Within RPBE//r²SCAN+rVV10, the reaction 1/2 I2(g) → I(surface) on initially bare Si(111), with adatoms and rest atoms (2×2), after adsorbing 10.4 I per nm² (1.53 nm² cell) (remark: r2SCAN+rVV10 missed its lab check on metals; a rebuilt layer, which a real surface needn't reach) is found to have an average reaction energy from zero to this coverage of -0.78 eV and a mean energy of reaction for raising the coverage from 7.8 per nm² to this value of 0.05 eV.
O on P's site in InAl3P4 (P-43m) (an ordered alloy) was studied in HSE (remark: this method missed its lab check), where its maximum stable charge state equals 1 e and its lower end of the stable charge-state range equals -1 e.
Within PBE0-D4//rev-vdW-DF2, Y(C17H29)(C8H8) in the solid state (molecular crystal, space group P21/c, 4 formula units per primitive cell) (remark: the same calculation in rev-vdW-DF2 missed its lab check on differences between like compounds) is found to have a ΔE_sub (static, no vibrations) of 109.1 kJ/mol, an enthalpy of sublimation at 298 K, estimated as the static sublimation energy minus 2RT of 104.1 kJ/mol and a D4 dispersion correction to the static sublimation energy of 133.5 kJ/mol.
Within r²SCAN+rVV10//rev-vdW-DF2, the reaction Ni(dmap)2* → Ni(CH3N(CH3)CH2C(CH3)O)(dmap)* + H* on Al-terminated NiAl(100) (dmap: 1-dimethylamino-2-propoxide) (remark: the same calculation in rev-vdW-DF2 missed its lab check; a bond is so stretched that an adsorbate may be little more than its pieces; the barrier may be too low, as DFT didn't follow the whole path) is found to have an E_TS − E_IS, with the adsorbed reactant as initial state of 0.89 eV.
Within GGA-PBEsol, the band of the symmetric C-H stretch of CH3 bonded to Si (the lower in wavenumber of 2 such; one mode per cell) at the reacting site after the step O-H* + HfCl4 → O-HfCl3* + HCl on α-cristobalite SiO2(101) with 2.4 trimethylsilyl-capped oxygen atoms and 2.4 OH groups per nm² (1.6 nm² cell) (remark: such values missed their lab check in r2SCAN+rVV10; one of several forms of this termination; the product may have lower forms) is found to have a harmonic vibrational frequency of 2874 cm⁻¹.
Within RPBE on r²SCAN geometries, Sc migration by the vacancy mechanism in Ti (P63/mmc) (on Ti's site, paired with a vacancy of Ti) (remark: not checked against measurements; a structure wasn't relaxed in its final electronic state) is found to have an E_m (3D) of 0.61 eV, an E_saddle,max (solute hops) − E_min (solute–vacancy pair) of 0.29 eV and a solute–vacancy binding enthalpy at 0 K (positive when the pair is bound) of 0.14 eV.
The substitutional-interstitial Ta-H pair (Ta on the Mo site) in Mo (Im-3m, #229) (108-site supercell) was studied in r²SCAN (remark: not checked against measurements; only an order of magnitude, with no vibrational entropy), where its log₁₀ K_pair at 100 °C (dilute-limit equilibrium ratio of pair concentration to the product of isolated-solute concentrations, all per host atom) equals 1.7 and its log₁₀ K_pair at 400 °C (dilute-limit equilibrium ratio of pair concentration to the product of isolated-solute concentrations, all per host atom) equals 1.5.
The band of the symmetric N-H stretch of hydrogen-bonded NH2 bonded to Hf and Si (one mode per cell) at the reacting site after the step N-H* + HfCl4 → N-HfCl3* + HCl on β-phase Si3N4 (0001) surface with areal densities of 6.0 NH2/nm² and 6.0 NH/nm² (1.5 nm² cell) was studied in r²SCAN+rVV10 (remark: such values missed their lab check in r2SCAN+rVV10; the product may have lower forms), where its harmonic vibrational frequency equals 3378 cm⁻¹ and its harmonic wavenumber with deuterium substituted for hydrogen equals 2446 cm⁻¹.
Within RPBE-D3//r²SCAN+rVV10, N2H4 on pristine cubic (bixbyite) Y2O3(111) (coverage 0.52 per nm², intact) is found to have an adsorbate binding energy E_b (more negative = stronger binding) of -1.30 eV.
A surface O atom (bonded to H and Ge, and to Zn of the adsorbate; 0.1 Å below the adsorbate-free surface's top heavy atom) beside the adsorbed product of the step O-H* + ZnEt2 → O-ZnEt* + C2H6 on Ge(100)-(2×1):H,OH with one of each on every dimer and all OH along the same edge of the row (coverage 0.78 per nm²) was studied in r²SCAN+rVV10 (remark: the product may have lower forms), where its O–H bond length equals 0.96 angstrom, its O–Ge bond length equals 1.84 angstrom and its bond length between surface O and adsorbate Zn equals 2.24 angstrom.
A surface Ta atom (bonded to 2 H and 10 Ta; level with the adsorbate-free surface's top heavy atom; one of 2 alike) beside reacted AsH3 (split into As (on Ta) and 3 × H (on Ta)) on bare Ta(110) (coverage 0.81 per nm²) was studied in r²SCAN ΔSCF on r²SCAN+rVV10 geometries (remark: its lab check passed, but had no case like this; other products may be lower), where its Ta 4f7/2 binding energy (referenced to the Fermi level, calibrated to one measured line) equals 22.03 eV, its Ta 4f7/2 BE shift from the substrate signal equals 0.47 eV, its ΔBE_initial(Ta 4f7/2) vs. substrate peak equals 0.54 eV and its final-state relaxation term in BE(Ta 4f7/2) − BE(substrate Ta 4f7/2) equals -0.07 eV.
The scandium–boron complex (Sc_Mg–B_Mg) in periclase (MgO) (charge +1, spin 1/2, about Cs symmetry, nucleus: O with 1 B at 1.54 Å and 5 Mg at 2.10 to 2.38 Å, 1.54 Å from the atom with the most spin) was studied in HSE, where its a_iso(¹⁷O) equals -66.1 MHz, its ¹⁷O dipolar hyperfine coupling T (A∥ = a_iso + 2T) equals -6.57 MHz, its quadrupolar coupling constant χ of oxygen-17 equals -4.27 MHz, its EFG asymmetry (V_xx − V_yy)/V_zz equals 0.04, its Voronoi spin population of the atom equals 0.047 electrons and its s-orbital spin population in the atom's PAW sphere equals 0.007 electrons.
A Zn atom (bonded to 4 O; to 5 O without the defect; 2.95 Å from the defect) at interstitial H (charge -1; as H on metal; nearest metals Ga at 1.7 Å, In at 1.9 Å, Zn at 2.8 Å, Zn at 2.9 Å and Zn at 3.2 Å) in amorphous mixed oxide of indium, gallium and zinc in the atomic proportions 1:1:2 was studied in r²SCAN (remark: such values missed their lab check; a learned potential made the glass; usually not the lowest form at this charge), where its ⁶⁷Zn quadrupole coupling C_Q (eQV_zz/h) equals 31.1 MHz and its electric-field-gradient (EFG) asymmetry η equals 0.27.
Within detailed balance with unit sticking on optB88-vdW//rev-vdW-DF2, SiHI3 on a C54 TiSi2(131) surface terminated by both Si and Ti atoms (indexed with a < b < c) (remark: the same calculation in rev-vdW-DF2 missed its lab check on binding energies; some starts fell apart, so it may be short-lived) is found to have a common logarithm of the desorption rate coefficient k_des in s⁻¹ at 200 °C of -14.2, a common logarithm of the desorption rate coefficient k_des in s⁻¹ at 300 °C of -8.9 and a common logarithm of the desorption rate coefficient k_des in s⁻¹ at 400 °C of -5.1.
an O vacancy holding one H in amorphous In-Ti oxide (In:Ti = 5:1) (charge -1, with H bonded to In at 1.83 Å, In at 2.00 Å, and 2.54 Å from the nearest O) was studied in r²SCAN (remark: a learned potential made the glass; this method's wavenumbers just missed their lab check), where its highest harmonic vibrational frequency of H equals 1473 cm⁻¹ and its net charge on H by Bader partitioning equals -0.43 e.
Within harmonic transition-state theory on optB88-vdW//rev-vdW-DF2, the elementary step Ta(NH3)Br5(ad) → TaBr5(ad) + NH3(ad) on ε-TaN(10-11) terminated by N atoms (remark: the same calculation in rev-vdW-DF2 missed its lab check on barriers; the path may rise further; only an estimate, as no saddle converged; a reactant or product has no intact minimum; further bonds break past the saddle) is found to have a log10 k_fwd (s⁻¹) at 200 °C of 10.7, a log10 k_fwd (s⁻¹) at 300 °C of 11.0 and a log10 k_fwd (s⁻¹) at 400 °C of 11.3.
Within GGA-PBEsol, the band of the bend of OH bonded to Ga and In (the lower in wavenumber of 2 such; one mode per cell) at the reacting site after the step O-GaMe2* + H2O → O-GaMe(OH)* + CH4 (earlier: GaMe3 binds at O-H and loses Me as CH4) on InGaZnO4 (amorphous, surface OH: 6.9 nm⁻²) (1.2 nm² cell) (remark: such values missed their lab check in r2SCAN+rVV10; one small patch, and a learned potential made the glass; the product may have lower forms) is found to have a harmonic vibrational frequency of 788 cm⁻¹.
Within LDA on r²SCAN+rVV10 geometries, a short-circuited W(110)/Hf0.5Zr0.5O2(001)/W(110) capacitor with a polar Pca2_1 film (8 cation planes thick, ordered alloy, bcc W strained to fit the film, abrupt single-domain model, polarization counted from cubic fluorite, with Zr in place of all the outermost cations at its top interface, polarized toward the top interface) (remark: the same calculation in HSE06 missed its lab check) is found to have an E_C − E_F at the interface that the polarisation points away from of 1.26 eV, an electron Schottky barrier height with polarization pointing toward the interface of 1.75 eV, a hole barrier Φ_h at the interface with negative bound polarization charge of 2.74 eV and an E_F − E_V at the interface that the polarisation points towards of 2.25 eV.
Within transition-state theory on r²SCAN+rVV10 with RPBE's prefactor, a single Zr atom adsorbed at a close-packed step of Ni(100) (remark: this method missed its lab check on barriers; the adatom is metastable, as it's lower once it enters or rearranges the surface) is found to have a hop-over (roll-over) step-descent rate per path at 25 °C of 1.6e-10 s⁻¹, a hop-over (roll-over) step-descent rate per path at 100 °C of 4.4e-06 s⁻¹, a hop-over (roll-over) step-descent rate per path at 250 °C of 0.50 s⁻¹ and a hop-over (roll-over) step-descent rate per path at 400 °C of 320 s⁻¹.
hydrolysis of the B-O bond in B(OH)2-OSi(OH)3 (a borosilicate glass cluster model) by water in aqueous solution (2 further explicit waters, in pure water, associative path) was studied in ωB97M-V/C-PCM//B3LYP-D4 (remark: this method missed its lab check), where its G_rel of the product complex (25 °C, reference: infinitely separated reactants) equals 9.5 kJ/mol.
Within ωB97X-D3(BJ), the transition state of the gas-phase oxygen transfer Ir(Me-amd)(CO) + N2O → IrO(Me-amd)(CO) + N2 (singlet path; Me-amd: N,N'-dimethylacetamidinate) is found to have an imaginary frequency magnitude of 364 cm⁻¹, a d(Ir–N) of the shorter extra bond linking the two reactants of 1.95 angstrom, a Mayer bond order of the shorter additional Ir-N bond between the two reactants of 0.68, an iridium–nitrogen interatomic distance (longer additional reactant–reactant bond) of 3.02 angstrom, a Mayer BO (Ir-N, longer additional reactant–reactant bond) of 0.13 and a net Hirshfeld charge on the first reactant moiety of 0.38 e.
Within GGA-PBEsol, a single O adatom on Pd(100) is found to have a nearest Pd neighbor distance at the minimum-energy binding site of 2.12 angstrom, an elevation above the unadsorbed surface's outermost atom at the energetically lowest site of 0.90 angstrom, a QTAIM (Bader) charge at the minimum-energy site of -0.74 e and an absolute Hirshfeld spin moment of the adatom at its most stable site of 0.00 Bohr magnetons.
Within r²SCAN+rVV10, one Xe atom in hydrogenated a-Si containing 10 atomic percent hydrogen (represented by H12Si108) (at one cell's bottleneck, centred 1.38 Å from the nearest atom of the undisturbed glass, closest contact Xe to Si 2.67 Å, at the transition state) (remark: a learned potential made the glass; bonds of the glass change; what the saddle joins is unconfirmed; the barrier is only a lower bound for its path; another electronic state may be lower; a lower path may be missing) is found to have an ω_harm of the guest (highest mode, fixed host) of 130 cm⁻¹ and an ω_harm of the guest (2nd highest mode, fixed host) of 100 cm⁻¹.
5-atom Mn nucleus on an Ir(111) substrate (lowest form found, unreacted with the surface) was studied in RPBE (remark: the same calculation in r2SCAN+rVV10 missed its lab check), where its energy gain per atom on clustering of isolated adatoms (positive if clustering is favourable) equals 0.07 eV, its ΔE for detaching one adatom to infinite separation on the surface equals 0.18 eV, its E_b = (E_slab + n E_atom − E_cluster/slab)/n equals 3.36 eV and its binding energy relative to separate adsorbed clusters of 3 and 2 atoms (positive if bound) equals 0.22 eV.